Calculated properties

[transition-state theory on rev-vdW-DF2//r²SCAN+rVV10] clean Ru(0001) surface, reaction C4H9S* → C4H9* + S* at a full inhibitor layer of butanethiol (bound by BuSH → C4H9S* + ½ H2; 5.7 per nm²), 1.57 nm² supercell (remark: r2SCAN+rVV10 missed its lab check on layers' densities and losses; the products may lie far above their lowest places): log10 of the reverse rate constant in s⁻¹ at 250 °C = 9.3